Calculated properties

Compound & Symmetry & Case & Theory & Remark & Result \\
\hline
indium gallium zinc oxide (ZnInGaO$_4$) & R3m & Sb$_{\mathrm{Zn}}$ center, ordered host, 1×10²⁰ defects per cm³ in charge state +1, excluding free-carrier scattering & r2SCAN + T-matrix and Boltzmann transport & this method missed its lab check on dopants that give free carriers; the defect's scattering is probably a little low; the real, disordered material conducts heat much less well & average phonon-defect scattering rate at 0.5 THz 0.96 ns⁻¹; average phonon-defect scattering rate at 1 THz 45 ns⁻¹ \\
wurtzite gallium nitride & - & Li$_{\mathrm{Ga}}$ center, neutral defect with 2 unpaired electrons, concentration 1 × 10²⁰ cm⁻³ & HSE06 (partly with r2SCAN force constants) + T-matrix and Boltzmann transport & the same calculation in r2SCAN missed its lab check; leaves out scattering by the defect's spin or reorientation; the change in the bonds probably reaches beyond the atoms calculated; from a small supercell, whose images affect the defect strongly; rough, as its distortion may be an artifact of one k-point & average phonon-defect scattering rate at 1 THz 0.39 ns⁻¹; average phonon-defect scattering rate at 1.5 THz 1.9 ns⁻¹; average phonon-defect scattering rate at 2 THz 5.8 ns⁻¹; average phonon-defect scattering rate at 3 THz 29 ns⁻¹; average phonon-defect scattering rate at 4 THz 91 ns⁻¹; average phonon-defect scattering rate at 6 THz 78 ns⁻¹ \\